Computed values

Rb3NaAu2P2 (Pm) | DFT-PBEsol | CBM effective mass: 0.34 m_e
C₁₆H₁₂O₂ (P2₁/c, monoclinic) | DFT (LDA) (remark: doubtful) | CBM effective mass: 5.30 m_e
Rb₂Cs₂TeSe (P2₁/m, monoclinic) | DFT (r2SCAN) | CBM effective mass: 0.33 m_e
MoYN₃ (Ama2, orthorhombic) | BEEF-vdW | CBM effective mass: 0.73 m_e
platinum pernitride (PtN₂) (Pa3̄, cubic), +1.5% uniaxial strain along [001], other dimensions held | mTASK | CBM effective mass: 0.46 m_e
2H delafossite silver aluminate, +2.25% shear strain between [0001] and [11-20] | SOGGA11 | CBM effective mass: 0.51 m_e
Zn₂Pb₃S₅ (I4/mmm, tetragonal) | DFT-PBEsol | CBM effective mass: 0.19 m_e
demicheleite-(I) (bismuth sulfoiodide) | DFT (LDA) | CBM effective mass: 0.28 m_e
Ag2Se (Pn-3m) | LDA+SOC | CBM effective mass: 0.26 m_e; vs measured: Ag2Se (P212121): electron mass 0.19 m_e (in equilibrium with silver)
defect chalcopyrite mercury indium selenide | PBEsol+D3 | CBM effective mass: 0.06 m_e
monoclinic cadmium metasilicate, +2% uniaxial strain along [010], other dimensions held | hybrid DFT (HSE06) | CBM effective mass: 0.39 m_e
C8H14O6Se2 (P-1) | PBEsol+D3 | CBM effective mass: 1.83 m_e
strontium hexafluorogermanate (SrGeF₆) (R3̄m, rhombohedral) | SOGGA | CBM effective mass: 0.58 m_e
LuSiO (R-3m) | DFT (r2SCAN) (remark: doubtful) | CBM effective mass: 0.82 m_e
carbon disulfide (CS₂) (P4₂/mnm, tetragonal), at 2 GPa | r2SCAN+rVV10 | CBM effective mass: 0.86 m_e
Ca2NiPdO6 (R-3), R-3 order with 100% unlike pairs | PBEsol+U | CBM effective mass: 3.98 m_e
Mg₂BaSi₂O₇ (C2/c, monoclinic) | r2SCAN+D3(BJ)-ATM+SOC | CBM effective mass: 0.43 m_e
Cd₄Mg₄Te₃SSe₄ (P1, triclinic), on the lattice of Mg4Pb4Te3SSe4 | DFT-PBEsol | CBM effective mass: 0.09 m_e
AgLi₂F₃ (P3̄m1, trigonal) | DFT (LDA) | CBM effective mass: 1.10 m_e
C₃₈H₄₀Cl₆N₆O₂S₂ (P1̄, triclinic), at 2 GPa | HSE06+D3(BJ) (remark: doubtful) | CBM effective mass: 0.96 m_e
W₄TeS₇ (R3m, rhombohedral) | GFN1-xTB (tight binding) (remark: doubtful: it relaxed to a cell whose proportions differ from the given one's by over 8%) | CBM effective mass: 0.89 m_e
Na2H4InO4Cl (P4/nmm) | EV93 | CBM effective mass: 0.52 m_e
CoCa₂O₃Br (P4/nmm, tetragonal) | HSE06+D3(BJ) | CBM effective mass: 0.59 m_e
LiBSe2 (I-42d), -1% uniaxial strain along [001] | DFT-PBEsol | CBM effective mass: 0.40 m_e